First-principles data

PaTlKBr₆ (P3̄1c) by r2SCAN+rVV10 shifted to the HSE06 gap => onset of direct absorption at 1 per μm 4.61 eV, calculated onset above band gap 1.29 eV, onset of direct absorption at 10 per μm 5.54 eV, direct absorption at 589 nm 0.00 per μm, efficiency of an ideal solar cell 0.5 μm thick by direct absorption 0.1 %
Tl2Pt2O7 (Fd-3m) by r2SCAN shifted to the HSE06 gap => refractive index at long wavelengths 2.75, electronic permittivity 7.55, refractive index at 589 nm 2.97, onset of direct absorption at 1 per μm 3.01 eV, calculated onset above band gap 1.08 eV, onset of direct absorption at 10 per μm 3.41 eV
EuOI (europium(III) oxyiodide) (P4/nmm) by r2SCAN+rVV10 => mean Bader basin volume (Eu) 16.7 Å³, mean Bader basin volume (O) 12.8 Å³, mean Bader basin volume (I) 43.9 Å³
Fe₂Ca₃N₄ (Imm2) by r2SCAN => electrons per atom (filled shells, Fe 3d) 6.3, band centre from the valence band top (filled shells, Fe 3d) -2.51 eV, electrons per atom (filled shells, N 2p) 4.4, band centre from the valence band top (filled shells, N 2p) -2.87 eV
K2GeF4 (Cmcm) by r2SCAN + spin-orbit coupling => valence spin splitting 0.00 meV, valence spin splitting coefficient α 0.00 eV Å, conduction spin splitting 0.00 meV, conduction spin splitting coefficient α 0.00 eV Å
Sr₆Sb₂N (P2₁/c) by r2SCAN+rVV10 => mean Bader basin volume (Sr) 23.1 Å³, mean Bader basin volume (Sb) 60.0 Å³, mean Bader basin volume (N) 20.1 Å³
Ni₂Nb₃ (I4/mmm) by r2SCAN => permittivity at 633 nm (ε1) 5.0, permittivity at 633 nm (ε2) 29
Ga₉ZnY₂ (P4/mmm) by r2SCAN => plasma frequency 5.25 eV, rms Fermi velocity 8.41 ×10⁵ m/s, resistivity times mean free path 16.3 ×10⁻¹⁶ Ω m², lowest plasma frequency 4.33 eV, highest plasma frequency 5.65 eV, resistivity times mean free path along best axis 14.7 ×10⁻¹⁶ Ω m²
Mo₆ZnTe₆ (C2) by r2SCAN+rVV10 => mean Bader charge (Zn) 0.56 e, mean Bader charge (Mo) 0.46 e, mean Bader charge (Te) -0.55 e
GaRuY₂ (P4/mmm) by r2SCAN => resistivity times mean free path along worst axis 14.5 ×10⁻¹⁶ Ω m²
MnCs₃H₆ (Fm3̄m) by r2SCAN => net magnetic moment 0.40 μB/atom
AgPuP₂O₈ (P1̄) by r2SCAN+U => volume 14.7 Å³/atom